Calculated properties

| Compound | System | Functional | Remark | Stable charge state across the In$_{0.5}$Ga$_{0.5}$As band gap [e] |
|---|---|---|---|---|
| Ga DB backed by three As atoms near the In$_{0.5}$Ga$_{0.5}$As(110)/Al$_{2}$O$_{3}$ interface | 1.1 Å into In$_{0.5}$Ga$_{0.5}$As from interface 1 (top (110) face of In$_{0.5}$Ga$_{0.5}$As, in contact with Al$_{2}$O$_{3}$) | hybrid DFT (HSE06) | one site in one model; shallow levels aren't counted | 1 |